formula & symmetry & case & method & remark & result \\
\hline
zinc-blende GaAs & F-43m & O on As's site next to Zn on Ga's site, charge 0, atom: O with 3 Ga at 2.02 Å, part of the defect & r²SCAN & - & Bader charge of O (ground state) -1.17 e \\
clean Al(111) & - & O atom (in O3Ru; bonded to Ru, and to 2 Al of the surface; one of 2 alike) of reacted RuO4 (split into O3Ru (on Al) and O (on Al)), adsorbed at an areal density of 0.91/nm² & r2SCAN on r2SCAN+rVV10 geometries & other products may be lower & Bader charge of O (ground state) -1.51 e; Bader charge of O (with the core hole, counting its charge) -0.96 e; adsorbate's gain of Bader electrons with the core hole (which overstates the charge transfer) 0.56 \\
(-111)-oriented monoclinic HfO2 with a hydroxylated surface holding 2.3 terminal OH, 2.3 bridged OH and 2.3 H2O per square nanometre & - & surface O atom (bonded to H and Hf, and to Zn of the adsorbate; 0.2 Å below the adsorbate-free surface's top heavy atom) beside the adsorbed product of the step O-H* + ZnEt2 → O-ZnEt* + C2H6, adsorbed at an areal density of 0.76/nm² & r2SCAN on r2SCAN+rVV10 geometries & the product may have lower forms & Bader charge of O (ground state) -1.29 e; Bader charge of O (with the core hole, counting its charge) -0.85 e \\
a-Al2O3 functionalized with OH at 7.2 groups/nm² & - & surface O atom (bonded to H and 2 Al; donating an H bond to O; 2.5 Å below the adsorbate-free surface's top heavy atom) beside intact adsorbed Hf(OEt)4, adsorbed at an areal density of 0.45/nm² & r2SCAN on r2SCAN+rVV10 geometries & one small patch, and a learned potential made the glass; the surface is metastable, as it has a lower form; a bond of the surface opens & Bader charge of O (ground state) -1.55 e; Bader charge of O (with the core hole, counting its charge) -0.90 e \\
bixbyite In2O3 & Ia-3 & Zr on In's site next to interstitial O, charge -1, on the In site with 6 O at 2.13 to 2.23 Å & r²SCAN & - & Bader charge of O (one atom 1.0 Å from the defect's centre) -1.27 e; Bader charge of O (mean over 3 atoms 2.1 Å from the defect's centre) -1.31 e; Bader charge of O (one atom 2.7 Å from the defect's centre) -1.33 e; Bader charge of In (mean over 3 atoms 2.8 Å from the defect's centre) 1.96 e; Bader charge of O (one atom 3.0 Å from the defect's centre) -1.32 e; Bader charge of O (one atom 3.2 Å from the defect's centre) -1.28 e \\
m-ZrO2 & - & substitutional gold on the zirconium site (Au(Zr)), q = -3 & r²SCAN & - & Bader charge of O (one atom 2.0 Å from the defect's centre) -1.17 e; Bader charge of O (one atom 2.2 Å from the defect's centre) -1.14 e; Bader charge of O (one atom 2.4 Å from the defect's centre) -1.30 e; Bader charge of O (one atom 2.5 Å from the defect's centre) -1.23 e; Bader charge of O (mean over 2 atoms 2.8 Å from the defect's centre) -1.29 e; Bader charge of O (one atom 3.0 Å from the defect's centre) -1.31 e \\
clean Mo(110) & - & O atom (bonded to C and Ti, and to Mo of the surface; one of 2 alike) of intact adsorbed Ti(OiPr)4, adsorbed at an areal density of 0.65/nm² & r2SCAN on r2SCAN+rVV10 geometries & - & Bader charge of O (ground state) -1.21 e; Bader charge of O (with the core hole, counting its charge) -0.76 e; adsorbate's gain of Bader electrons with the core hole (which overstates the charge transfer) 0.61; range of the initial-state O 1s shifts over the like atoms (highest less lowest) 0.25 eV \\
clean C54-TiSi2(001) & - & O atom (bonded to C and Si; one of 2 alike) of intact adsorbed Si(OEt)4, adsorbed at an areal density of 0.64/nm² & r2SCAN on r2SCAN+rVV10 geometries & the thin slab distorts; the surface is metastable, as it has a lower form & Bader charge of O (ground state) -1.37 e; Bader charge of O (with the core hole, counting its charge) -0.80 e; adsorbate's gain of Bader electrons with the core hole (which overstates the charge transfer) 0.61; range of the initial-state O 1s shifts over the like atoms (highest less lowest) 0.11 eV \\
clean Cu(111) & - & O atom (in CO; bonded to C; one of 2 alike) of the adsorbed product of the step Co(C5H5)(CO)* → Co(C5H5)* + CO* (earlier: CoCp(CO)2 dissociates at its bond to CO), adsorbed at an areal density of 1.14/nm² & r2SCAN on r2SCAN+rVV10 geometries & may be in another magnetic state; the product may have lower forms & Bader charge of O (ground state) -1.09 e; Bader charge of O (with the core hole, counting its charge) -0.73 e; adsorbate's gain of Bader electrons with the core hole (which overstates the charge transfer) 1.02 \\
MgO & Fm-3m & Li on Mg's site next to interstitial H, charge 0, atom: O with 1 H at 0.98 Å, 5 Mg at 2.14 to 2.24 Å and 1 Li at 2.48 Å, 1.0 Å from the defect & r²SCAN & - & Bader charge of O (ground state) -1.51 e; change in the Bader charge of O (from the perfect crystal) 0.16 e \\
α-cristobalite SiO2(101) slab with single (Q3) silanols at a coverage of 4.9 nm⁻² & - & O atom (in C8H24GeO2SbSi2; bonded to C and Ge; accepting an H bond from O; one of 2 alike) of the adsorbed product of the step O-Ge(OMe)3* + Sb(SiMe3)3 → O-Ge(OMe)2(Sb(SiMe3)2)* + SiMe3(OMe) (earlier: Ge(OMe)4 binds at O-H and loses OMe as MeOH), adsorbed at an areal density of 0.61/nm² & r2SCAN on r2SCAN+rVV10 geometries & the product may have lower forms; less sure, as electrons probably drifted into a level that the hole pulls down & Bader charge of O (with the core hole, counting its charge) -0.70 e; adsorbate's gain of Bader electrons with the core hole (which overstates the charge transfer) 0.12 \\
rhombohedral AlLaO3 & - & substitutional zinc on the aluminum site (Zn(Al)), charge -1, atom: O with 1 Al at 1.83 Å, 1 Zn at 2.03 Å and 4 La at 2.44 to 2.90 Å, 2.0 Å from the defect & r²SCAN & - & Bader charge of O (ground state) -1.47 e; change in the Bader charge of O (from the perfect crystal) 0.09 e \\